PtZr2Si2 [P4/mbm], (100)-oriented surface, 9.5 Å film | r²SCAN | average DOS within approximately ±0.2 eV of the Fermi level: 0.474 states/eV per atom
Pd2ZnIn2, (100) film, about 10 Å thick (on the ordered crystal's own axes), with Mg for the outermost In | HSE06 | average DOS within approximately ±0.2 eV of the Fermi level: 0.255 states/eV per atom
Au2MgBa, slab cut parallel to the (11-20) plane, about 14 Å thick (on the ordered crystal's own axes) | HSE06 | average DOS within approximately ±0.2 eV of the Fermi level: 0.449 states/eV per atom
TaTi2Si2 [P4/mbm], (100)-oriented surface, 10.0 Å film | r²SCAN | average DOS within approximately ±0.2 eV of the Fermi level: 0.779 states/eV per atom
GaZr2N [R3m], (11-20)-oriented surface, 8.1 Å film | PBEsol | average DOS within approximately ±0.2 eV of the Fermi level: 0.640 states/eV per atom
Hf2FeIn [P4/mmm] | HSE06 | average DOS within approximately ±0.2 eV of the Fermi level: 0.490 states/eV per atom
Ti3Sc [Pmmn], (001)-oriented surface, 5.2 Å film | HISS | average DOS within approximately ±0.2 eV of the Fermi level: 0.807 states/eV per atom
Ir3Se2Te4 [C2/m], (110)-oriented surface, 3.9 Å film | LDA | average DOS within approximately ±0.2 eV of the Fermi level: 0.703 states/eV per atom
AlAu5, slab cut parallel to the (10-10) plane, about 13 Å thick ({11-20} on the underlying hexagonal axes), with Cu for the outermost Au | HSE06 | average DOS within approximately ±0.2 eV of the Fermi level: 0.308 states/eV per atom
Ba2NiP [R3m], (11-20) surface, 8.2 Å film | mBEEF | average DOS within approximately ±0.2 eV of the Fermi level: 0.426 states/eV per atom
TiAl [R-3m] | LDA | average DOS within approximately ±0.2 eV of the Fermi level: 1.134 states/eV per atom | average Fermi velocity: 3.085 10⁵ m/s
LaYBC2 [I4mm], (100) surface, 5.6 Å film | PBEsol | average DOS within approximately ±0.2 eV of the Fermi level: 0.655 states/eV per atom